DFT results

1. Al$_{2}$Ti [Cmmm], complex formed by an Al vacancy and a N interstitial defect, vacancy on the 4j Al site, with the a axis shorter than b: PBEsol (remark: not checked against measurements) defect formation energy relative to the lowest-energy N site at the Al-rich limit where a native defect becomes spontaneous 1.72 eV, defect formation energy relative to the lowest-energy N site at the Ti-rich limit where a native defect becomes spontaneous 0.99 eV, E$_{f}$ − E$_{f}$,min for N sites at mid-range chemical potentials 1.36 eV